Within r²SCAN+rVV10, trigonal Ba₂SeCl₂ in #164 is found to have a CBM effective mass of 0.66 m₀.

Within r2SCAN, monoclinic Ca₂AgP in #11 is found to have a CBM effective mass of 0.32 m₀.

rhombohedral In₇Te₁₀ in #155 was studied in r²SCAN+rVV10, where its CBM effective mass equals 0.89 m₀.

Within r2SCAN, RbTl(SO4)2 in R32 is found to have a CBM effective mass of 1.90 m₀.

Within r²SCAN+rVV10, monoclinic Sr₂MgBr₆ in #14 is found to have a CBM effective mass of 0.31 m₀.

orthorhombic Rb₂LiAs in #63 was studied in r²SCAN+rVV10, where its CBM effective mass equals 0.20 m₀.

triclinic C₂₄H₁₆Cl₂CuN₂O₄ in #2 was studied in r²SCAN+rVV10, where its CBM effective mass equals 1.90 m₀.

rhombohedral BaAcAsTe in #160 was studied in r²SCAN+rVV10, where its CBM effective mass equals 0.35 m₀.

Within r2SCAN, trigonal lithium calcium phosphate (LiCaPO₄) in #159 is found to have a CBM effective mass of 0.61 m₀.

Within r²SCAN+rVV10, C6H4N4S in Pbcn is found to have a CBM effective mass of 2.90 m₀.

Within r2SCAN, RbKMgH4 in Cmcm is found to have a CBM effective mass of 0.49 m₀.

monoclinic In₃SbS₆ in #11 was studied in r²SCAN+rVV10, where its CBM effective mass equals 0.54 m₀.

orthorhombic Ba(SeH)F in #38 was studied in r2SCAN, where its CBM effective mass equals 0.47 m₀.

Within r²SCAN+rVV10, BaAgCmTe3 in Cmcm is found to have a CBM effective mass of 0.68 m₀.

tetragonal KTl₄F₅ in #87 was studied in r2SCAN, where its CBM effective mass equals 0.61 m₀.

CuInIBr3 in P1 was studied in r²SCAN+rVV10, where its CBM effective mass equals 0.41 m₀.

monoclinic Sn₃S₂Cl₂ in #12 was studied in r²SCAN+rVV10, where its CBM effective mass equals 0.27 m₀.

Within r²SCAN+rVV10, hexagonal vanadium diselenide (VSe₂) in #187 is found to have a CBM effective mass of 1.30 m₀.

Within r2SCAN, trigonal BiInV₂O₈ in #164 is found to have a CBM effective mass of 2.20 m₀.

Within r²SCAN+U, monoclinic CaCrF₅ in #14 is found to have a CBM effective mass of 2.00 m₀.

Within r2SCAN, monoclinic Na₂LiCe₃S₆ in #12 is found to have a CBM effective mass of 3.10 m₀.

Within r²SCAN+rVV10, monoclinic AgCdCl₃ in #12 is found to have a CBM effective mass of 0.34 m₀.

Within r²SCAN+rVV10, tetragonal Rb₂Yb₂SbP in #99 is found to have a CBM effective mass of 0.87 m₀.

triclinic CuRuO₃F in #2 was studied in r2SCAN, where its CBM effective mass equals 1.40 m₀.